1. B₂F₇NO₂ (space group No. 15): r²SCAN+rVV10 cell volume per atom 13 Å³ per atom
2. Ba₂RuC₁₈H₁₈Cl₆ (space group No. 147): r²SCAN+rVV10 cell volume per atom 11 Å³ per atom